Computed values

[MS2] Cd2Y (Fd-3m): density of states within about 0.2 eV of the Fermi level = 0.931 states/eV per atom
[PET-OMAD-S (machine-learned potential)] Y3PdZn2 (P-3m1, no. 164): bulk modulus = 73 GPa
[GGA-PBEsol] B2CSe (I-42d, no. 122) (remark: without LO-TO splitting): highest zone-center phonon frequency = 978 cm⁻¹
[evGW0@r2SCAN] KY2BiO6 (R3, no. 146), under 8 GPa: calculated smallest direct gap = 4.099 eV